First-principles data

[CCSD(T)//ωB97X-D3(BJ)] the gas-phase dissociative ionization e⁻ + LaCp → La⁺ + Cp + 2 e⁻ (remark: not checked against measurements; a ground state's spin is unsure; an atom's spin-orbit lowering may be too small): thermochemical reaction threshold ΔE(0 K) = 9.77 eV
[HSE06] monoclinic ZrO2, Cu substituting for Zr, charge -2, spin 1/2, about C1 symmetry, nucleus: Cu with 4 O at 1.91 to 2.10 Å, part of the defect and with the most spin (remark: transition-metal guests' couplings missed their lab check; much of the isotropic part may be the PAW potential's error; the orbital term is left out, and may be large): ⁶³Cu HFC principal component of least magnitude = -2.57 MHz, ⁶³Cu hyperfine A-tensor eigenvalue with the second-largest absolute value = -44.6 MHz, largest-magnitude principal value of the ⁶³Cu hyperfine tensor = -886 MHz, A_iso^core(⁶³Cu) = -232 MHz
[ωB97M-V//ωB97X-D3(BJ)] gaseous InClBr2, name: dibromochloroindium (remark: not checked against measurements): vertical IP = 10.95 eV, adiabatic ionization potential = 10.32 eV, EA (vertical) = 1.16 eV, EA (adiabatic) = 2.43 eV, vertical detachment energy of the anion = 3.41 eV
[r2SCAN] peroxide defect formed by hole self-trapping (charge state +2) in a-Ga2O3, on atoms at most a few Å from an O site at the VB maximum, starting Ga–O bond distances 1.78/1.92/1.94 Å (remark: a learned potential made the glass; not checked against measurements, and a related check on crystals missed; one site in one model): E_CBM - E(+2/0) = 2.00 eV, E(+2/0) - E_VBM = 0.41 eV